First-principles data

PBEsol run on GeO8SiSn2 (C2, monoclinic) (remark: doubtful: the cell and its end members may not have kept one structure) finished: ΔE_mix vs. C2 Ge3SiO8 and C2 Sn3SiO8 = 93.8 meV atom⁻¹